DFT results

indium in place of an tantalum atom in amorphous Ta₄N₅, site-averaged by r2SCAN (remark: not checked against measurements; a learned potential made the glass; only 1 site gave a value; sites were chosen for an easy hop of the host's atom) -> barrier to jump into a neighbouring Ta vacancy 0.80 eV, vacancy-assisted diffusion activation energy measured from the Ta self-diffusion value (difference of migration barriers, less the binding to the vacancy) -0.22 eV
tin in place of an tantalum atom in amorphous Ru₃₇Ta₃₇N₂₆, site-averaged by PBEsol on r2SCAN geometries (remark: not checked against measurements; a learned potential made the glass; only 1 site gave a value; sites were chosen for an easy hop of the host's atom) -> barrier to jump into a neighbouring Ta vacancy 0.70 eV
boron in place of an tantalum atom in amorphous TaN, site-averaged by RPBE on r2SCAN geometries (remark: not checked against measurements; a learned potential made the glass; some hops don't start from their lowest state; sites were chosen for an easy hop of the host's atom) -> barrier to jump into a neighbouring Ta vacancy 1.74 eV
V substituted at the Ta position in non-crystalline Ta₄N₅, site-averaged by PBEsol on r2SCAN geometries (remark: not checked against measurements; a learned potential made the glass; sites were chosen for an easy hop of the host's atom) -> barrier to jump into a neighbouring Ta vacancy 0.76 eV
Na on Ta's site in amorphous TaC, mean over sites by r2SCAN (remark: not checked against measurements; a learned potential made the glass; some hops end in hardly any well; only 2 sites gave a value; sites were chosen for an easy hop of the host's atom) -> barrier to jump into a neighbouring Ta vacancy 0.60 eV
platinum in place of an tantalum atom in amorphous Ta₂N, site-averaged by PBEsol on r2SCAN geometries (remark: not checked against measurements; a learned potential made the glass; sites were chosen for an easy hop of the host's atom) -> barrier to jump into a neighbouring Ta vacancy 0.53 eV
ruthenium in place of an tantalum atom in amorphous TaN, site-averaged by r2SCAN (remark: not checked against measurements; a learned potential made the glass; some hops don't start from their lowest state; sites were chosen for an easy hop of the host's atom) -> barrier to jump into a neighbouring Ta vacancy 0.60 eV
sodium in place of an tantalum atom in amorphous Ta₅₀Si₂₀N₃₀, site-averaged by PBEsol on r2SCAN geometries (remark: not checked against measurements; a learned potential made the glass; only 2 sites gave a value; sites were chosen for an easy hop of the host's atom) -> barrier to jump into a neighbouring Ta vacancy 0.45 eV, vacancy-assisted diffusion activation energy measured from the Ta self-diffusion value (difference of migration barriers, less the binding to the vacancy) -1.69 eV
zinc in place of an tantalum atom in amorphous Ta₅₀Si₂₀N₃₀, site-averaged by r2SCAN (remark: not checked against measurements; a learned potential made the glass; only 2 sites gave a value; sites were chosen for an easy hop of the host's atom) -> barrier to jump into a neighbouring Ta vacancy 0.61 eV, vacancy-assisted diffusion activation energy measured from the Ta self-diffusion value (difference of migration barriers, less the binding to the vacancy) -1.56 eV
Si on Ta's site in amorphous Ru37Ta37N26, mean over sites by r2SCAN (remark: not checked against measurements; a learned potential made the glass; only 2 sites gave a value; sites were chosen for an easy hop of the host's atom) -> barrier to jump into a neighbouring Ta vacancy 0.77 eV
molybdenum in place of an tantalum atom in amorphous Ta₄N₅, site-averaged by r2SCAN (remark: not checked against measurements; a learned potential made the glass; the electronic state varies in some hops; sites were chosen for an easy hop of the host's atom) -> barrier to jump into a neighbouring Ta vacancy 0.99 eV, vacancy-assisted diffusion activation energy measured from the Ta self-diffusion value (difference of migration barriers, less the binding to the vacancy) 0.45 eV
tin in place of an tantalum atom in amorphous Ta₃₆Si₁₄N₅₀, site-averaged by r2SCAN (remark: not checked against measurements; a learned potential made the glass; some hops don't start from their lowest state; some hops end in hardly any well; the glass settled further at some sites; only 1 site gave a value; sites were chosen for an easy hop of the host's atom) -> barrier to jump into a neighbouring Ta vacancy 0.30 eV, vacancy-assisted diffusion activation energy measured from the Ta self-diffusion value (difference of migration barriers, less the binding to the vacancy) -1.56 eV